Simulation summary

| Formula | Space group | Case | experiment | Method | Remark | Result |
|---|---|---|---|---|---|---|
| ordered AlAs₀.₅Sb₀.₅ | No. 160 | biaxially strained by +0.75% in the (0001) plane | - | PBE+D3(BJ) | - | mean atomic volume 26 Å³ per atom |
| Fe₈Co₇Ni intermetallic | No. 123 | - | - | MEAM (force field) | - | second-order elastic constant C44 152.7 GPa; Poisson's ratio (Voigt–Reuss–Hill average) 0.338; longitudinal wave speed cL in a polycrystal 6.176 km s⁻¹; polycrystalline shear wave velocity 3.057 km s⁻¹; Debye temperature from elastic constants 450.6 K |
| Sb₆STe₈ | - | free-standing 2D crystal, biaxial strain ε∥ = +2.4% | - | TPSS | - | conduction band minimum below the vacuum level 4.6 eV |
| In₄Al₂N₃As₃ | No. 25 | - | - | PBE | - | electronic density of states near the Fermi level (within about 0.4 eV) 0.167 states/eV per atom |
| W3MoS6Se2 | P3m1 | - | - | PBE | doubtful: it includes the strain energy of another functional's geometry | formation energy from the elements -0.8 eV per atom |
| C54 titanium disilicide | - | 3 GPa | - | LDA | - | electronic density of states near the Fermi level (within about 0.2 eV) 0.355 states/eV per atom |
| Ag₃Pt intermetallic | No. 221 | biaxially strained by +2.25% in the (001) plane | - | r2SCAN | - | theoretical density 12.79 g/cc; average distance from each atom to its closest neighbor 2.852 Å; shortest Ag nearest-neighbour distance 2.852 Å; distance from Ag to its farthest first-shell neighbor 2.932 Å; ε⊥ (normal to the (001) plane) -3.378 % |
| lithium auride | No. 221 | in the LiHg lattice | - | MACE-MPA-0 (machine-learned potential) | - | second-order elastic constant C11 12.09 GPa; second-order elastic constant C12 21.63 GPa; second-order elastic constant C44 22.76 GPa |
| Sc₄N₃F₃ | No. 5 | - | - | PBE | - | hole effective mass (harmonic mean over directions) 2.470 m0 |
| BiSb₃SeTe₅ | No. 8 | biaxially strained by +2.4% in the (010) plane | - | HSE06@PBE | doubtful: the gap is so narrow that the bands may be crossed or inverted | theoretical direct gap Eg,dir 0.081 eV |
| Co9PtNi2 | P4/mmm | - | - | PBEsol | - | theoretical density 10.77 g/cc; average distance from each atom to its closest neighbor 2.449 Å; a-axis lattice constant 3.521 Å; c-axis lattice parameter 10.48 Å; mean first-shell distance at the Co site 2.541 Å |
| Pd₂Ge (palladium germanide) | No. 194 | - | - | PBE | - | mean atomic volume 15 Å³ per atom |
| Sc₃AlO₆ (scandium aluminum oxide) | No. 146 | - | - | PBE | doubtful | hole effective mass (harmonic mean over directions) 1.354 m0 |
| ScAlN2 | Cm | +1.5% uniaxial strain along [001] | - | PBE | - | strain-induced change in total energy 0.523 meV/atom; σ_uniaxial (tensile > 0) 1.147 GPa |
| KNaHI | No. 99 | - | - | r2SCAN | - | second-order elastic constant C33 27.87 GPa; second-order elastic constant C44 0.47 GPa; Poisson's ratio (Voigt–Reuss–Hill average) 0.367 |
| carbon | No. 206 | - | C (diamond, Fd-3m): smallest direct gap 7.3 eV (Γ25'v to Γ15c) | LDA | - | theoretical direct gap Eg,dir 2.458 eV |
| Ba₂CaTeO₆ | No. 87 | - | - | PBE0@PBE | - | theoretical energy gap 6.2 eV |
| ordered Zr₀.₂₅Hf₀.₇₅Si₂ | No. 38 | - | - | SevenNet-l3i5 (machine-learned potential) | - | bulk modulus 129 GPa |
| ordered Cd₀.₂₅Zn₀.₇₅S₀.₅Te₀.₅ | No. 35 | Cmm2 configuration | - | PBE0@PBE | - | theoretical energy gap 2.3 eV |
| CdZnTe2 | P3m1 | - | - | Stillinger-Weber (force field) | - | mean atomic volume 31 Å³ per atom |
| Ir₂Cu intermetallic | No. 225 | 20 GPa | - | r2SCAN | - | theoretical energy gap 0.0 eV |
| ordered Sn₀.₅Si₀.₁₂₅Ge₀.₃₇₅ | No. 156 | biaxially strained by +3% in the (0001) plane | - | GFN1-xTB (tight binding) | - | mean atomic volume 29 Å³ per atom |
| Ge₂Cr₂O₅ | No. 164 | - | - | LDA | - | net magnetic moment μ 0.5 μB per atom |
| Na4Mg2SeS3 | Fmm2 | +4.5% uniaxial strain along [010] | - | PBEsol | without LO-TO splitting | top zone-centre optical mode 323 cm⁻¹ |
| ordered CsAg₄Te₁.₅Se₁.₅ | No. 25 | - | - | MACE-MPA-0 (machine-learned potential) | without LO-TO splitting | top zone-centre optical mode 143 cm⁻¹ |
| ordered Ga₀.₅Al₀.₅As₀.₅Sb₀.₅ | No. 25 | - | - | optB88-vdW | - | lowest Γ-point phonon frequency excluding acoustic modes (imaginary reported as negative) 81.72 cm⁻¹ |
| TiSiC2 | P3m1 | - | - | PBE | - | formation energy from the elements -0.1 eV per atom |
| Li₆PBi | No. 187 | biaxially strained by +0.75% in the (0001) plane | - | PBE0 | - | theoretical direct gap Eg,dir 2.279 eV |
| WRuO₄ (tungsten ruthenium oxide) | No. 65 | biaxially strained by -2% in the (010) plane | - | PBE | - | electronic density of states near the Fermi level (within about 0.2 eV) 0.429 states/eV per atom; strain-induced change in total energy 18.25 meV/atom; ⟨σ∥⟩ (tension positive) -14.03 GPa |
| NaFeVF₆ (sodium iron vanadium fluoride) | No. 150 | - | - | r2SCAN | - | net magnetic moment μ 0.7 μB per atom |
| ordered PbHf₀.₅Zr₀.₅O₃ | No. 160 | - | - | PBE | - | second-order elastic constant C33 182.0 GPa; second-order elastic constant C44 44.99 GPa |
| tantalum(V) oxide | No. 25 | - | - | r2SCAN | - | distance from Ta to its farthest first-shell neighbor 2.386 Å |